## hafnium manganese indium sulfide (HfMnInS₃) (space group Cmcm), V_Mn× center, periodic cell with 36 atoms
PBEsol results
remark: not the ground state
density of states within about 0.4 eV of the Fermi level: 0.372 states/eV per atom
spin polarisation near the Fermi level: -40.12 %
net spin moment of the cell: 18.23 μB
largest spin moment on one atom: 3.276 μB

## intermetallic Pd₂CuIn (space group P4/mmm), Li_Cu center, 1-in-8 replacement
PBEsol results
density of states within about 0.4 eV of the Fermi level: 0.252 states/eV per atom

## rhodium bismuth sulfide (Rh₃Bi₂S₂) (space group I2₁3), P_S center, 1-in-8 replacement
HSE06 results
remark: doubtful: the cells may differ in a second way, such as a distortion that only some of them made, so their differences needn't come from the stated change
density of states within about 0.4 eV of the Fermi level: 0.336 states/eV per atom

## intermetallic MoRu₂Ni₂ (space group I4mm), W_Mo center, 1-in-5 replacement
HSE06 results
density of states within about 0.4 eV of the Fermi level: 0.821 states/eV per atom

## palladium boride (Pd₇B₃) (space group P6₃mc), P_B center, 1-in-12 replacement
r2SCAN results
density of states within about 0.4 eV of the Fermi level: 0.324 states/eV per atom

## CoCu2In3 (space group C2/m)
r2SCAN results
density of states within about 0.4 eV of the Fermi level: 0.383 states/eV per atom

## GaAlNP (space group P4̄m2)
HISS results
density of states within about 0.4 eV of the Fermi level: 0.012 states/eV per atom

## intermetallic NbCo₂ (space group Fd3̄m), Fe_Nb center, 1-in-8 replacement
HSE06 results
remark: doubtful: the cells may be in different spin or electronic states, so their differences needn't come from the stated change
density of states within about 0.4 eV of the Fermi level: 0.472 states/eV per atom
net spin moment of the cell: 35.37 μB

## CrMo2C2 (space group C2/m)
r2SCAN+SOC results
density of states within about 0.4 eV of the Fermi level: 0.524 states/eV per atom
largest spin moment on one atom: 2.309 μB
largest orbital moment on one atom, in size: 0.002 μB

## intermetallic ScMn₄Al₈ (space group I4/mmm), V_Mn× center, periodic cell with 26 atoms
HISS results
density of states within about 0.4 eV of the Fermi level: 0.305 states/eV per atom

## tantalum silicide (Ta₃Si₂) (space group P4/mbm), V_Ta× center (6-fold site), periodic cell with 30 atoms
r2SCAN results
density of states within about 0.4 eV of the Fermi level: 0.390 states/eV per atom

## intermetallic Ca₂ZnGa₇ (space group P4̄m2), Cᵢ× center, periodic cell with 30 atoms
HSE06 results
density of states within about 0.4 eV of the Fermi level: 0.204 states/eV per atom

## YbNi₂B₂C (space group I4/mmm), Fe_Ni center, 10% Fe doping
HSEsol results
density of states within about 0.4 eV of the Fermi level: 0.291 states/eV per atom

## tin vanadium sulfide (SnV₂S₆) (space group C2/m)
MGGAC results
density of states within about 0.4 eV of the Fermi level: 0.315 states/eV per atom
spin polarisation near the Fermi level: 79.54 %
largest spin moment on one atom: 1.183 μB

## titanium vanadium platinum silicide (TiVPt₃Si₅) (space group P3m1), Fe_Pt center (site 3 of 3), 1-in-9 replacement
r2SCAN+rVV10 results
density of states within about 0.4 eV of the Fermi level: 0.470 states/eV per atom

## intermetallic Y₂Pt (space group Pnma)
r2SCAN results
density of states within about 0.4 eV of the Fermi level: 0.889 states/eV per atom

## ZrSiP₂ (space group P1), Te_P center (next to 1 Si), 1-in-14 replacement
r2SCAN results
density of states within about 0.4 eV of the Fermi level: 0.216 states/eV per atom

## Y2TeS (space group P63/mmc), N substituting for S, 1 in 8
r2SCAN+SOC results
density of states within about 0.4 eV of the Fermi level: 0.297 states/eV per atom

## hafnium tantalum niobium carbide (Hf₃Ta₄NbC₈) (space group Cm)
HSE12 results
density of states within about 0.4 eV of the Fermi level: 0.219 states/eV per atom

## Ta2Se (space group P4/nmm), Re substituting for Ta (14-fold site), 1 in 16
MGGAC results
density of states within about 0.4 eV of the Fermi level: 0.573 states/eV per atom

## CaYSc2Se4 (space group P2/m), neutral Se vacancy (next to 1 Ca, 3 Sc and 2 Y), 32-atom cell
PBEsol results
density of states within about 0.4 eV of the Fermi level: 0.502 states/eV per atom

## intermetallic Ag₁₇PdZn₂Al₄ (space group I4mm)
SCAN+rVV10 results
density of states within about 0.4 eV of the Fermi level: 0.300 states/eV per atom

## intermetallic TiNi₂ZnAl₄ (space group I4/mmm), Sc_Ti center, 1-in-4 replacement
HSE06 results
density of states within about 0.4 eV of the Fermi level: 0.329 states/eV per atom

## intermetallic NiAuSn₄ (space group P4/mmm), Cᵢ× center, periodic cell with 24 atoms
HSE06 results
density of states within about 0.4 eV of the Fermi level: 0.365 states/eV per atom